Simulation summary

A native niobium interstitial in baddeleyite-type NbON (in equilibrium with the competing phases the host would decompose into) was studied in r²SCAN with HSE06 band edges (remark: further charges may be stable), where its ΔH_f (E_F = E_VBM + E_g/2) equals 1.34 eV.

Within r²SCAN with HSE06 band edges, Sn on Nb's site in SnNb2O6 (C2/c) (in the growth that favours it most) (remark: further charges may be stable) is found to have a ΔH_f (E_F = E_VBM + E_g/2) of 0.69 eV.